We ran fully quasi-harmonic phonons in HSE06 (with r2SCAN's k-mesh correction) on tetragonal AlHg2CuS4 (I-4, No. 82) and found that its full-QHA orientation-averaged linear expansion coefficient αL at 300 K with the HSE06 hybrid functional is 8.8 ×10⁻⁶ K⁻¹.